Calculated properties

- CdBeS2 [Pna21], (100) surface: r2SCAN+rVV10 VBM depth below vacuum 6.45 eV
- Y$_{4}$GaGe$_{3}$ [#25]: r2SCAN bulk modulus B$_{0}$ 83 GPa
- K₈Ag₈Bi₇AlCl₄₀ [P1̄, No. 2]: HSEsol atomic volume 29.8 Å³ per atom
- alpha-CoSn$_{3}$: r2SCAN density 8.16 g/cm^3, signed distance to the hull of all other phases (positive above) 91 meV per atom, E$_{coh}$ 3.54 eV/atom, DOS at E$_{F}$ 0.33 per eV per atom
- PrCrTeO₆ [P3̄1c, No. 163]: r2SCAN+rVV10 formation energy from the elements -2.36 eV/atom
- Ag2Se [P212121], (101) surface: r2SCAN+rVV10 VBM depth below vacuum 5.43 eV
- Sc$_{2}$Ag$_{2}$Zn$_{15}$ [#166]: r2SCAN total magnetic moment per atom 0.00 μ_B/atom
- Hf$_{4}$Ni$_{4}$Si$_{7}$ [#139]: r2SCAN total magnetic moment per atom 0.00 μ_B/atom
- SrCa2Sb2 [P-3m1]: HSEsol atomic volume 35.4 Å³ per atom
- Ca$_{6}$Cu$_{2}$Sn$_{7}$ [#12]: HSE06 calculated bandgap energy 0.00 eV
- Cd$_{3}$IrO$_{6}$ [#148], (11-20)-oriented surface: r2SCAN (remark: may be polar) surface energy 0.94 J/m2
- In$_{8}$Se [#139]: r2SCAN+rVV10 atomic volume 25.8 Å³ per atom